First-principles data

Calculations on the gas-phase ion-pair formation e⁻ + NbEtCl4 → NbEtCl3⁺ + Cl⁻ + e⁻ with ωB97M-V//ωB97X-D3(BJ) (remark: not checked against measurements) yield a thermochemical threshold Eth(0 K) of 6.83 eV.
Calculations on the gas-phase ion-pair formation e⁻ + SnH2(NCMe) → SnH2⁻ + MeCN⁺ + e⁻ (NCMe: acetonitrile) with B2GP-PLYP-D3(BJ)//ωB97X-D3(BJ) (remark: not checked against measurements) yield a thermochemical threshold Eth(0 K) of 11.57 eV.
Calculations on the gas-phase dissociative electron attachment e⁻ + RuF2Cl → RuF2⁻ + Cl with r2SCAN-D4//ωB97X-D3(BJ) (remark: not checked against measurements) yield a thermochemical threshold Eth(0 K) of 0.88 eV.
Calculations on the gas-phase dissociative electron attachment e⁻ + iPrNH2 → NHiPr⁻ + H (parent molecule: isopropylamine) with B2GP-PLYP-D3(BJ)//ωB97X-D3(BJ) (remark: not checked against measurements) yield a thermochemical threshold Eth(0 K) of 3.47 eV.